Calculated properties

(11$\bar{2}$0) Zn$_{2}$STe surface [R3m], 6.1 Å thick layer; PET-OMAD-S (machine-learned potential); surface energy 0.3 J/m2
TaV [Cmmm], (100) surface, 9.6 Å film; DFT (PBE); density of states within about 0.2 eV of the Fermi level 1.107 states/eV per atom
In$_{2}$SeS [P$\bar{6}$m2], S$_{\mathrm{i}}$[0], 32-atom supercell, elemental reference states; revPBE (remark: doubtful: it includes the strain energy of another functional's geometry); defect formation energy 0.5 eV
NiSe (nickel(II) selenide) [R3m], V$_{\mathrm{Se}}$[0], 30-site supercell, μ_Se at the Se-rich limit; PET-OMat-S (machine-learned potential); defect formation energy 1.7 eV
(0001) β-trisilicon tetranitride surface, 7.3 Å thick layer; vdW-DF-C09; electron affinity 4.0 eV; vs measured: Si3N4 (amorphous): electron affinity = 2 eV
LaLuS$_{3}$ [P2$_{1}$/m]; HSE06@PBE; theoretical band gap 2.8 eV
(110) B2 ScCd surface [Pm$\bar{3}$m], 9.9 Å thick layer; DFT (PBE); density of states within about 0.2 eV of the Fermi level 1.429 states/eV per atom
Mg$_{3}$S$_{2}$Se [P$\bar{3}$m1], P$_{\mathrm{Se}}$, substitution level 1/4; DFT-LDA; lattice constant a 3.659 Å; lattice constant c 9.147 Å; mean distance from the doped site to its 6 nearest neighbours 2.624 Å; change in volume per atom -0.712 %